## the gas-phase dissociative ionization e⁻ + Hf(EtCp)(NMe2)3 → Hf(EtCp)(NMe2)2 + NMe2⁺ (rearranged) + 2 e⁻
ωB97M-V//ωB97X-D3(BJ) results
remark: not checked against measurements
reaction threshold energy from thermochemistry at 0 K: 9.66 eV

## initially adsorbate-free monoclinic WO3(001) after uptake of 3.7 HF per nm², removal of one surface atom as WO2F2(g), 1.08 nm² cell
HSE06//r2SCAN+rVV10 results
remark: not checked against measurements; an upper bound
ΔE_removal at the most favorable site found, with any ligands drawn from the surface: 2.82 eV

## Si2N2O (amorphous, surface groups per nm²: 1.7 NH2, 3.4 OH, 3.4 NH), etch step (*NH)(*O)Si(OH)2 + H2O(g) + H2O(g) → (*NH)Si(OH)3 + *OH + H2O(g) (H2O breaking the Si-O back bond, with a second H2O as the proton's relay; once the site has reacted with 1 H2O), at the Si that starts bonded to O at 1.62, O at 1.63, O at 1.66 and N at 1.71 Å, whose 1.66 Å bond breaks, 1.18 nm² cell
r2SCAN+rVV10 results
remark: not checked against measurements; one patch of a glass that a learned potential made; one site of one small amorphous model; the surface is metastable, as it has a lower form
pre-reaction coadsorption energy of the two molecules (negative values indicate binding): -1.59 eV
energy of the separated products relative to the separated reactants for the best site found: -0.21 eV

## non-crystalline In–Ga–Zn oxide with [In]:[Ga]:[Zn] = 2:3:1, O atom (bonded to 1 In, 1 Ga and 1 Zn at 1.88 to 2.12 Å), defect-free, quenched sample 3
r2SCAN with semicore states results
remark: such values missed their lab check; a learned potential made the glass
¹⁷O quadrupolar coupling constant C_Q: -3.59 MHz